Fluorine at an interstitial site in nickel (Fm-3m) (ferromagnetic, under 1 bar each of HF and H2, if no compound forms) was studied in r2SCAN on rescaled RPBE geometries (remark: not checked against measurements; this functional tends to overestimate metals' moments), where its log₁₀ solubility of F (F/host atomic ratio) at 100 °C equals -57.1, its log₁₀ solubility of F (F/host atomic ratio) at 400 °C equals -33.7 and its log₁₀ solubility of F (F/host atomic ratio) at 800 °C equals -22.8. F at a vacancy trap site in metallic rhodium (Fm-3m) (vacancies in equilibrium, under 1 bar of F2, if no compound forms) was studied in r2SCAN+rVV10 on rescaled r2SCAN geometries (remark: not checked against measurements), where its log₁₀ solubility of F (F/host atomic ratio) at 100 °C equals -15.7, its log₁₀ solubility of F (F/host atomic ratio) at 400 °C equals -9.6 and its log₁₀ solubility of F (F/host atomic ratio) at 800 °C equals -6.8. Fluorine at an interstitial site in iridium (Fm-3m) (under 1 bar each of HF and H2, if no compound forms) was studied in RPBE on rescaled r2SCAN geometries (remark: not checked against measurements), where its log₁₀ solubility of F (F/host atomic ratio) at 100 °C equals -101.5, its log₁₀ solubility of F (F/host atomic ratio) at 400 °C equals -58.4 and its log₁₀ solubility of F (F/host atomic ratio) at 800 °C equals -38.4. Within DFT-r2SCAN, fluorine at an interstitial site in elemental silver (Fm-3m) (under 1 bar of F2, if no compound forms) (remark: not checked against measurements; beyond the dilute limit, so only a formal value) is found to have a log₁₀ solubility of F (F/host atomic ratio) at 100 °C of 12.7, a log₁₀ solubility of F (F/host atomic ratio) at 400 °C of 5.2 and a log₁₀ solubility of F (F/host atomic ratio) at 800 °C of 1.8. Within RPBE on rescaled r2SCAN geometries, fluorine at an interstitial site in titanium monosilicide (Pnma) (under 1 bar each of HF and H2, if no compound forms) (remark: not checked against measurements) is found to have a log₁₀ solubility of F (F/host atomic ratio) at 100 °C of -40.0, a log₁₀ solubility of F (F/host atomic ratio) at 400 °C of -24.4 and a log₁₀ solubility of F (F/host atomic ratio) at 800 °C of -17.1. Fluorine at an interstitial site in cobalt aluminide (Pm-3m) (under 1 bar each of HF and H2, if no compound forms) was studied in PBEsol on rescaled r2SCAN geometries (remark: not checked against measurements; run without spin, though r2SCAN would give the crystal moments), where its log₁₀ solubility of F (F/host atomic ratio) at 100 °C equals -58.6, its log₁₀ solubility of F (F/host atomic ratio) at 400 °C equals -34.3 and its log₁₀ solubility of F (F/host atomic ratio) at 800 °C equals -22.9. F at a vacancy trap site in cobalt (Fm-3m) (ferromagnetic, vacancies in equilibrium, under 1 bar of F2, if no compound forms) was studied in RPBE (remark: not checked against measurements), where its log₁₀ solubility of F (F/host atomic ratio) at 100 °C equals -13.5, its log₁₀ solubility of F (F/host atomic ratio) at 400 °C equals -8.6 and its log₁₀ solubility of F (F/host atomic ratio) at 800 °C equals -6.3. Within DFT-r2SCAN, F at a vacancy trap site in tantalum metal (Im-3m) (vacancies in equilibrium, under 1 bar of F2, if no compound forms) (remark: not checked against measurements; beyond the dilute limit, so only a formal value) is found to have a log₁₀ solubility of F (F/host atomic ratio) at 100 °C of 5.5, a log₁₀ solubility of F (F/host atomic ratio) at 400 °C of 1.7 and a log₁₀ solubility of F (F/host atomic ratio) at 800 °C of -0.1. Interstitial F in ScAl (Pm-3m) (under 1 bar each of HF and H2, if no compound forms) was studied in DFT-r2SCAN (remark: not checked against measurements), where its log₁₀ solubility of F (F/host atomic ratio) at 800 °C equals -2.0. Interstitial F in CuAl2 (I4/mcm) (under 1 bar each of HF and H2, if no compound forms) was studied in DFT-r2SCAN (remark: not checked against measurements; beyond the dilute limit, so only a formal value), where its log₁₀ solubility of F (F/host atomic ratio) at 100 °C equals 0.5 and its log₁₀ solubility of F (F/host atomic ratio) at 400 °C equals -1.9. Interstitial F in Mo3Si (Pm-3n) (under 1 bar of F2, if no compound forms) was studied in PBEsol on rescaled r2SCAN geometries (remark: not checked against measurements), where its log₁₀ solubility of F (F/host atomic ratio) at 100 °C equals -33.1, its log₁₀ solubility of F (F/host atomic ratio) at 400 °C equals -20.1 and its log₁₀ solubility of F (F/host atomic ratio) at 800 °C equals -13.9. Fluorine at an interstitial site in tungsten (Pm-3n) (under 1 bar each of HF and H2, if no compound forms) was studied in PBEsol on rescaled r2SCAN geometries (remark: not checked against measurements), where its log₁₀ solubility of F (F/host atomic ratio) at 100 °C equals -69.6, its log₁₀ solubility of F (F/host atomic ratio) at 400 °C equals -40.7 and its log₁₀ solubility of F (F/host atomic ratio) at 800 °C equals -27.2. Fluorine at an interstitial site in palladium silicide (P-62m) (under 1 bar each of HF and H2, if no compound forms) was studied in PBEsol on rescaled r2SCAN geometries (remark: not checked against measurements), where its log₁₀ solubility of F (F/host atomic ratio) at 100 °C equals -32.6, its log₁₀ solubility of F (F/host atomic ratio) at 400 °C equals -20.1 and its log₁₀ solubility of F (F/host atomic ratio) at 800 °C equals -14.3. Within PBEsol on rescaled r2SCAN geometries, fluorine at an interstitial site in ruthenium metal (P63/mmc) (under 1 bar of F2, if no compound forms) (remark: not checked against measurements) is found to have a log₁₀ solubility of F (F/host atomic ratio) at 100 °C of -53.7, a log₁₀ solubility of F (F/host atomic ratio) at 400 °C of -31.8 and a log₁₀ solubility of F (F/host atomic ratio) at 800 °C of -21.6. Fluorine at an interstitial site in ditantalum nitride (P-31m) (under 1 bar of F2, if no compound forms) was studied in r2SCAN+rVV10 on rescaled r2SCAN geometries (remark: not checked against measurements; beyond the dilute limit, so only a formal value), where its log₁₀ solubility of F (F/host atomic ratio) at 100 °C equals 1.6 and its log₁₀ solubility of F (F/host atomic ratio) at 400 °C equals -1.3. Within PBEsol on rescaled r2SCAN geometries, interstitial F in Mo3Al (Pm-3n) (under 1 bar each of HF and H2, if no compound forms) (remark: not checked against measurements) is found to have a log₁₀ solubility of F (F/host atomic ratio) at 100 °C of -59.7, a log₁₀ solubility of F (F/host atomic ratio) at 400 °C of -35.0 and a log₁₀ solubility of F (F/host atomic ratio) at 800 °C of -23.5. Within PBEsol on rescaled r2SCAN geometries, interstitial F in RhAl (Pm-3m) (under 1 bar each of HF and H2, if no compound forms) (remark: not checked against measurements) is found to have a log₁₀ solubility of F (F/host atomic ratio) at 100 °C of -56.1, a log₁₀ solubility of F (F/host atomic ratio) at 400 °C of -33.1 and a log₁₀ solubility of F (F/host atomic ratio) at 800 °C of -22.3. Fluorine at an interstitial site in trinickel aluminide (Pm-3m) (under 1 bar of F2, if no compound forms) was studied in RPBE on rescaled r2SCAN geometries (remark: not checked against measurements; run without spin, though r2SCAN would give the crystal moments), where its log₁₀ solubility of F (F/host atomic ratio) at 100 °C equals -19.3, its log₁₀ solubility of F (F/host atomic ratio) at 400 °C equals -12.6 and its log₁₀ solubility of F (F/host atomic ratio) at 800 °C equals -9.5. Fluorine at an interstitial site in Ru2Al3 (I4/mmm) (under 1 bar of F2, if no compound forms) was studied in DFT-r2SCAN (remark: not checked against measurements; beyond the dilute limit, so only a formal value), where its log₁₀ solubility of F (F/host atomic ratio) at 100 °C equals 0.0 and its log₁₀ solubility of F (F/host atomic ratio) at 400 °C equals -1.6. Within DFT-r2SCAN, fluorine at an interstitial site in titanium mononitride (Fm-3m) (under 1 bar of F2, if no compound forms) (remark: not checked against measurements) is found to have a log₁₀ solubility of F (F/host atomic ratio) at 100 °C of -36.9, a log₁₀ solubility of F (F/host atomic ratio) at 400 °C of -22.7 and a log₁₀ solubility of F (F/host atomic ratio) at 800 °C of -16.0. Fluorine at an interstitial site in hafnium mononitride (Fm-3m) (under 1 bar of F2, if no compound forms) was studied in PBEsol on rescaled r2SCAN geometries (remark: not checked against measurements), where its log₁₀ solubility of F (F/host atomic ratio) at 100 °C equals -13.1, its log₁₀ solubility of F (F/host atomic ratio) at 400 °C equals -9.5 and its log₁₀ solubility of F (F/host atomic ratio) at 800 °C equals -7.7. Fluorine at an interstitial site in titanium disilicide (Cmcm) (under 1 bar of F2, if no compound forms) was studied in DFT-r2SCAN (remark: not checked against measurements), where its log₁₀ solubility of F (F/host atomic ratio) at 100 °C equals -9.6, its log₁₀ solubility of F (F/host atomic ratio) at 400 °C equals -7.2 and its log₁₀ solubility of F (F/host atomic ratio) at 800 °C equals -6.0. Fluorine at an interstitial site in tantalum mononitride (P-62m) (under 1 bar each of HF and H2, if no compound forms) was studied in PBEsol on rescaled r2SCAN geometries (remark: not checked against measurements), where its log₁₀ solubility of F (F/host atomic ratio) at 100 °C equals -32.2, its log₁₀ solubility of F (F/host atomic ratio) at 400 °C equals -20.3 and its log₁₀ solubility of F (F/host atomic ratio) at 800 °C equals -14.7. Within PBEsol on rescaled r2SCAN geometries, fluorine at an interstitial site in nickel monoaluminide (Pm-3m) (under 1 bar of F2, if no compound forms) (remark: not checked against measurements) is found to have a log₁₀ solubility of F (F/host atomic ratio) at 100 °C of -7.1, a log₁₀ solubility of F (F/host atomic ratio) at 400 °C of -5.5 and a log₁₀ solubility of F (F/host atomic ratio) at 800 °C of -4.7. Within PBEsol on rescaled r2SCAN geometries, interstitial F in TaC (Fm-3m) (F takes a site of C and pushes that atom out, under 1 bar each of HF and H2, if no compound forms) (remark: not checked against measurements) is found to have a log₁₀ solubility of F (F/host atomic ratio) at 100 °C of -79.5, a log₁₀ solubility of F (F/host atomic ratio) at 400 °C of -45.6 and a log₁₀ solubility of F (F/host atomic ratio) at 800 °C of -29.8. Fluorine at an interstitial site in ruthenium aluminide (Pm-3m) (under 1 bar each of HF and H2, if no compound forms) was studied in r2SCAN+rVV10 on rescaled r2SCAN geometries (remark: not checked against measurements), where its log₁₀ solubility of F (F/host atomic ratio) at 100 °C equals -52.9, its log₁₀ solubility of F (F/host atomic ratio) at 400 °C equals -31.0 and its log₁₀ solubility of F (F/host atomic ratio) at 800 °C equals -20.8. Within DFT-r2SCAN, fluorine at an interstitial site in nickel monosilicide (Pnma) (under 1 bar of F2, if no compound forms) (remark: not checked against measurements) is found to have a log₁₀ solubility of F (F/host atomic ratio) at 100 °C of -12.0, a log₁₀ solubility of F (F/host atomic ratio) at 400 °C of -8.5 and a log₁₀ solubility of F (F/host atomic ratio) at 800 °C of -6.7. Within PBEsol on rescaled r2SCAN geometries, fluorine at an interstitial site in tungsten mononitride (Pm-3m) (F takes a site of N and pushes that atom out, under 1 bar of F2, if no compound forms) (remark: not checked against measurements; the lowest interstitial has a host atom off its site, which may take a high barrier to reach; in the undisturbed crystal it would dissolve less, bind to vacancies much more strongly and perhaps move faster; beyond the dilute limit, so only a formal value) is found to have a log₁₀ solubility of F (F/host atomic ratio) at 100 °C of 5.3, a log₁₀ solubility of F (F/host atomic ratio) at 400 °C of 1.2 and a log₁₀ solubility of F (F/host atomic ratio) at 800 °C of -0.7.